Calculated properties

r2SCAN predicts that Ca2Pt4P3 in I-4m2, tetragonal (remark: elastically unstable) has a density of 9.86 g/cm³.

r2SCAN+rVV10 gives AgGe2SbTe4 in Fmm2, orthorhombic a density of 6.63 g/cm³.

r2SCAN+rVV10 gives GdAgSe2 in I41md a density of 7.14 g/cm³. As measured, GdAgSe2 (tetragonal, AgYbS2 type, I41md) has a density of 7.03 g/cm³ (X-ray).

r2SCAN predicts that CuZnGe2O6 in C2/c, monoclinic (remark: elastically unstable) has a density of 5.52 g/cm³.

r2SCAN+rVV10 gives SiSeS in Ima2 a density of 2.91 g/cm³. As measured, SiSeS (phase not stated) has a density of 2.67 g/cm³ (orthorhombic, shock-synthesised, X-ray density).

r2SCAN+U gives K(UO2)2(C2O4)2(OH)·2H2O in P21/m, monoclinic a density of 3.71 g/cm³.

r2SCAN gives Sc12Ni6Sn in Im-3, cubic a density of 4.57 g/cm³.

r2SCAN predicts that BaSr6 in P-1 has a density of 2.71 g/cm³.

r2SCAN predicts that Sc2HfCo5B2 in P4/mbm has a density of 8.11 g/cm³.

r2SCAN+rVV10 gives C45H27EuO6 in P1, triclinic a density of 1.68 g/cm³.

r2SCAN predicts that Mo4Fe25 in I-43m, cubic has a density of 8.25 g/cm³.

r2SCAN+rVV10 gives CaYCuTe3 in Cmcm, orthorhombic a density of 5.67 g/cm³.